Within r2SCAN+rVV10, the reaction O-H* + V(NMe2)4 → O-V(NMe2)3* + HNMe2 (first ligand exchange) on α-cristobalite SiO2(101) surface with a single-silanol density of 4.9 nm⁻² (1.63 nm² cell) is found to have a H-N distance at the transition state (a bond that the reaction forms) of 1.29 Å, a V-O distance at the transition state (a bond that the reaction forms) of 3.67 Å, a O-H distance at the transition state (a bond that the reaction breaks) of 1.19 Å, a V-N distance at the transition state (a bond that the reaction breaks) of 1.97 Å and a lower bound on the transition state's imaginary frequency of 495 cm-1.
A Zn atom (bonded to 4 O; 3.97 Å from the defect) at an O vacancy (charge 0; the missing O was bonded to 1 Ga and 2 Zn; nearest metals Zn at 1.3 Å, Ga at 1.6 Å, Ga at 2.8 Å, Zn at 2.9 Å and Zn at 3.4 Å) in amorphous In-Ga-Zn oxide (In:Ga:Zn = 1:3:6) was studied in r²SCAN (remark: not checked against measurements; a learned potential made the glass; with the core hole its sign may differ), where its initial-state Zn 1s binding-energy shift (relative to its element's mean in the defect-free film) equals 0.38 eV and its initial-state Zn 1s binding-energy shift (relative to the same atom without the defect) equals 0.04 eV.
Within DD-PBE0 on HSE06 geometries, the Ta_Si defect in 4H-SiC (4H polytype, charge 0, spin 1/2, on the quasi-cubic site of Si, about C1 symmetry, nucleus: Ta with 5 C at 2.02 to 2.92 Å, part of the defect and with the most spin) (remark: transition-metal guests' couplings missed their lab check; not fully relaxed; the orbital term is left out, and may be large; the isotropic part lacks core polarization) is found to have an axial ¹⁸¹Ta hyperfine coupling b (A∥ = a + 2b) of -45.5 MHz.
The reaction Cu(Me2amd)2* → Cu vacancy + Cu(Me2amd)2(g) (Me2amd = N,N'-dimethylacetamidinate) at a top Cu atom (originally bonded to 4 Cl) on CuCl2(001) surface (1.67 nm² cell) was studied in rev-vdW-DF2//r2SCAN+rVV10 (remark: not checked against measurements; a lower magnetic state may exist; a state is an ion pair, not a neutral adsorbed molecule; a state may be metastable; an electron also moves, which the equation doesn't show; its electronic state is in doubt), where its desorption energy of the etch product equals 2.68 eV.
Within r2SCAN on HSE06 geometries, Cr on Al's site in wurtzite AlN (P63mc) (charge +2, spin 1/2, about Cs symmetry, nucleus: N with 1 Cr at 1.80 Å and 3 Al at 1.97 to 1.99 Å, 1.8 Å from the atom with the most spin, mean of 2 alike) is found to have a quadrupole coupling eQVzz/h of ¹⁴N of -0.94 MHz and a net spin on the atom (in its Voronoi cell) of -0.012 electrons.
An In atom (bonded to 4 O; to 6 O without the defect; 2.64 Å from the defect) at an O vacancy (charge +2; the missing O was bonded to 3 In and 1 Zn; nearest metals Zn at 2.1 Å, In at 2.2 Å, In at 2.4 Å, In at 2.6 Å and In at 3.5 Å) in amorphous InGaZnO_x (In/Ga/Zn molar ratio 2/1/3) was studied in r²SCAN (remark: not checked against measurements; a learned potential made the glass; includes a lasting rearrangement of the glass; without the cell's charged background, about 0.2 eV higher per unit of positive charge; with the core hole its sign may differ), where its initial-state In 1s binding-energy shift (relative to its element's mean in the defect-free film) equals 0.15 eV and its initial-state In 1s binding-energy shift (relative to the same atom without the defect) equals 0.29 eV.
Within harmonic transition-state theory on r2SCAN+rVV10//rev-vdW-DF2, the elementary step Al(CH3)3* → Al(CH3)2* + CH3* on Rh(211) in the presence of 7.5 preadsorbed CH3 per nm² (1.07 nm² cell) (remark: the same calculation in rev-vdW-DF2 missed its lab check on clean surfaces' barriers; an adsorbed state may be short-lived; it may split as it lands; the layer rearranges into a higher form than its reference, and a lower one may exist; the slab's lower magnetic state isn't used; may be too fast, as any rise to the separated fragments isn't counted) is found to have a log10 of the forward rate constant in s⁻¹ (200 °C) of 2.1, a log10 of the forward rate constant in s⁻¹ (300 °C) of 3.4 and a log10 of the forward rate constant in s⁻¹ (400 °C) of 4.3.
the reaction Ni(CH2CHCH2)(Cp)* → Ni(CH2CHCH)(Cp)* + H* on Al/Ni-terminated NiAl(110) precovered with 10.7 H per nm² (0.94 nm² cell) was studied in harmonic transition-state theory on RPBE//rev-vdW-DF2 (remark: the barrier may be too high, as the path starts above the reactants' lowest state; may be too fast, as any rise to the separated fragments isn't counted), where its log10 of the reaction probability per collision from the gas (300 °C, if the layer doesn't block it) equals -23.5.
An O atom (bonded to 3 In and 1 Zn; 3.99 Å from the defect) at interstitial H (charge -1; as H on metal; nearest metals In at 1.9 Å, In at 2.1 Å, Zn at 2.7 Å, Zn at 2.9 Å and In at 3.1 Å) in amorphous In-Ga-Zn oxide (In:Ga:Zn = 5:1:6) was studied in LAK on r2SCAN geometries (remark: such values missed their lab check; a learned potential made the glass; usually not the lowest form at this charge), where its quadrupole coupling C_Q of ¹⁷O equals -2.96 MHz.
Sc on Ga's site next to a vacancy of Ga in wurtzite GaN (P63mc) (charge -1, spin 1, about Cs symmetry, nucleus: Sc with 4 N at 1.97 to 2.16 Å, part of the defect, 4.56 Å from the atom with the most spin) was studied in DD-PBE0 on HSE06 geometries, where its net spin on the atom (in its Voronoi cell) equals 0.004 electrons.
the gas-phase oxidative addition Ir(C2H4)Cp + HBr → IrH(C2H4)CpBr was studied in collision theory for hard spheres 5 Å across (remark: not checked against measurements; no saddle was found, and the real rate may be far lower; may be far slower at low pressure), where its log10 of an upper bound on the rate constant in cm³ molecule⁻¹ s⁻¹ (100 °C, high-pressure limit) equals -9.6, its log10 of an upper bound on the rate constant in cm³ molecule⁻¹ s⁻¹ (200 °C, high-pressure limit) equals -9.5, its log10 of an upper bound on the rate constant in cm³ molecule⁻¹ s⁻¹ (300 °C, high-pressure limit) equals -9.5 and its log10 of an upper bound on the rate constant in cm³ molecule⁻¹ s⁻¹ (400 °C, high-pressure limit) equals -9.4.
An O atom (bonded to 2 In and 1 Ga at 1.81 to 2.16 Å) in amorphous In-Ga-O with In:Ga = 1:1 (defect-free, quenched sample 5) was studied in r2SCAN with semicore states (remark: such values missed their lab check; a learned potential made the glass), where its quadrupole coupling C_Q of ¹⁷O equals -4.25 MHz.
Within PBEsol on r2SCAN geometries, the Re_Al defect in Al3Ni2 (P-3m1, #164) (the lowest of the inequivalent sites) (remark: not checked against measurements) is found to have a solution energy (against bulk Re and bulk Al) of 2.59 eV.
The band of the bend of OH bonded to two Hf (the highest in wavenumber of 3 such; one mode per cell) at the reacting site after the step N-H* + MoO2Cl2 → N-MoO2Cl* + HCl on aminated monoclinic HfO2(001) with 3.8 bridging NH2 and 3.8 bridging OH per square nanometre (1.1 nm² cell) was studied in GGA-PBEsol (remark: not checked against measurements; the product may have lower forms; rough, from few k-points), where its infrared intensity (per cell, summed over both in-plane directions) equals 140 km/mol.
B on Ga's site in alpha-Ga2O3 (R-3c) (charge +4, B relaxed off the site, no free-carrier scattering, 1e20 defects/cm³) was studied in HSE06 (partly with r2SCAN force constants) + T-matrix and Boltzmann transport (remark: the same calculation in r2SCAN missed its lab check on dopants that give free carriers; the defect's scattering is probably a little low; rough, as an atom is too loosely held to be harmonic), where its lattice thermal conductivity at 300 K (perpendicular to c) equals 8.03 W/(m K) and its lattice thermal conductivity at 300 K (along c) equals 9.33 W/(m K).
Within r2SCAN + harmonic transition-state theory, Cl diffusing interstitially in IrSi (Pnma, #62) (in the fastest direction, along [010], under 1 bar each of HCl and H2, as if the solution stayed dilute and no compound formed) (remark: not checked against measurements; the small cell strains the interstitial, raising its energy; the small cell strains the saddle, raising its energy) is found to have a log10 of the permeability in atoms/(m s) (100 °C) of -76.1, a log10 of the permeability in atoms/(m s) (400 °C) of -34.7 and a log10 of the permeability in atoms/(m s) (800 °C) of -15.5.
An O atom (bonded to 1 C at 1.30 Å and 1 In at 2.22 Å with an angle of 110°; bonded to the added C; 1.4 Å into the amorphous In3GaZn2O8 from the interface) at C on O's site with added H (charge +7; 0.6 Å into the amorphous In3GaZn2O8 from the interface) in a stack of a-Al2O3-coated a-In3GaZn2O8 was studied in PBEsol ΔSCF on HSE06 geometries (remark: atoms' shifts narrowly missed their lab check; one small model of the interface; includes a wider rearrangement of the stack; an unsure alignment; atoms move off their sites), where its core-level O 1s binding-energy shift (relative to the same atom without the defect) equals 2.19 eV, its initial-state part of the O 1s shift (relative to the same atom without the defect) equals 1.01 eV and its final-state (screening) part of the O 1s shift (relative to the same atom without the defect) equals 1.18 eV.
Si-O bond breaking by H3PO4(aq) in SiO2 modeled as a SiF3-OSi(OH)3 cluster (1 further explicit water, etchant at 1 mol/L, associative path) was studied in ωB97M-V/C-PCM//B3LYP-D4 (remark: this method missed its lab check), where its Gibbs energy of the product complex relative to the separated reactants (25 °C) equals 25.8 kJ/mol.
A Ga atom (bonded to 4 O; 3.97 Å from the defect) at an O vacancy holding one H (charge -1; as H on metal; the missing O was bonded to 4 In; nearest metals In at 2.0 Å, In at 2.2 Å, In at 2.4 Å, In at 2.6 Å and Ga at 3.4 Å) in amorphous In-Ga-O with In:Ga = 2:1 was studied in r²SCAN (remark: such values missed their lab check; a learned potential made the glass; it may ionize in a larger cell; metals trap two of the electrons, and in HSE06 such forms are almost never as stable as charge +1; includes a lasting rearrangement of the glass), where its quadrupole coupling C_Q of ⁷¹Ga equals -26.5 MHz and its field-gradient asymmetry η equals 0.63.
A Zn atom (bonded to 4 O; 3.31 Å from the defect) at an O vacancy (charge +2; the missing O was bonded to 1 Ga and 2 Zn; nearest metals Zn at 2.2 Å, Zn at 2.3 Å, Ga at 2.7 Å, Ga at 3.1 Å and Zn at 3.3 Å) in amorphous Ga-Zn-O with Ga:Zn = 1:5 was studied in HSE06 on r2SCAN geometries (remark: such values missed their lab check; a learned potential made the glass; includes a lasting rearrangement of the glass), where its quadrupole coupling C_Q of ⁶⁷Zn equals 47.5 MHz.
Within HSE06 on r2SCAN geometries, an O atom (bonded to 2 In and 1 Ga; 2.79 Å from the defect) at interstitial H (charge -1; as H on metal; nearest metals In at 1.9 Å, In at 2.0 Å, Ga at 2.7 Å, In at 3.1 Å and Zn at 3.2 Å) in amorphous In-Ga-Zn oxide (In:Ga:Zn = 2:3:1) (remark: such values missed their lab check; a learned potential made the glass; usually not the lowest form at this charge; includes a lasting rearrangement of the glass) is found to have a quadrupole coupling C_Q of ¹⁷O of 5.57 MHz.
Within HISS, the Pt_Zr defect in m-ZrO2 (net spin 0 μB at charge -2 and 1 μB at charge -3) (remark: one charge is never the lowest (negative U); such values missed their lab check) is found to have a relaxation energy (charge -2, from the geometry of charge -3) of 1.76 eV, a Huang Rhys factor (charge -2, from the geometry of charge -3) of 33, an effective phonon energy (charge -2, along the -2/-3 configuration coordinate) of 50 meV and an effective phonon energy (charge -3, along the -2/-3 configuration coordinate) of 40 meV.
Within PBE0-D3(BJ)//ωB97X-D3(BJ), the reactant complex of the gas-phase protolysis Nb((CH3)3CN)(N(CH3)2)3 + (CH3)2NNH2 → Nb(CH3N(CH3)NH)((CH3)3CN)(N(CH3)2)2 + HN(CH3)2 (singlet) (remark: not checked against measurements) is found to have an enthalpy at 298 K relative to the separated reactants of -32.4 kJ/mol.
Within LAK on r2SCAN geometries, Be-doped InAlP2 (P-4m2, 3.12% of Al sites substituted, 3.4×10²⁰ cm⁻³) (ordered alloy, periodic array of neutral dopants, at the undoped r2SCAN lattice, no spin-orbit coupling) (remark: the same calculation in HSE06 missed its lab check) is found to have an optical effective mass (undoped host with as many holes in rigid bands) of 0.636 m_e and a unscreened plasma energy (undoped host with as many holes in rigid bands) of 0.859 eV.